Simulation summary

We ran HSE06+D3(BJ) on orthorhombic LiCdCl3 [Cmc2_1] and found that its calculated energy band gap is 4.61 eV.
When cubic Xe [Fm-3m] is calculated with DD-RSH-CAM, the calculated energy band gap is 10.31 eV. In the lab, Xe (solid) shows a band gap of 9.3 eV (direct).